DFT results

Al2Ga2N2PAs (Fmm2) was studied in LDA (remark: doubtful: it includes the strain energy of another functional's geometry), where its energy of mixing from Ga4N2PAs and Al4N2PAs in the I-42m structure equals -4.962 meV/atom.